Computed values

According to r2SCAN+rVV10, an isolated slab with 8 metal-atom layers built from bulk P42/nmc Hf0.5Zr0.5O2 in the (100) orientation (hkl for a 3.6 × 3.6 × 5.2 Å cell, Hf/Zr planes alternating, 3 × (O → 2 F) per face per 37 Å²) (remark: not checked against measurements; it may have no barrier to the lower form; only metastable; the k-mesh can miss a band edge) has an EA (lower-vacuum-level face) of 5.14 eV. At the r2SCAN+rVV10 level, a free-standing GeO2(110) thin film (rutile, P42/mnm, 4 cation layers) (2×1 cell (36 Å²), 1 O on each side, each exchanged for 2 Cl) (remark: not checked against measurements; the k-mesh can miss a band edge) shows an electron affinity measured from the bulk E_C to the mean of the two surface vacuum levels of 5.97 eV. According to r2SCAN+rVV10, a free-standing (100) film of 6 cation layers cut from non-polar orthorhombic (Pbcn) HfO2 (indexed on a 4.9 × 5.7 × 5.2 Å cell, at -3% biaxial strain, bare) (remark: not checked against measurements; it may have no barrier to the lower form; only metastable; the k-mesh can miss a band edge) has an electron affinity (E_vac − bulk E_C), higher-E_vac face of 2.60 eV and an E_ea relative to the bulk conduction-band edge (face with the lower vacuum energy) of 2.36 eV.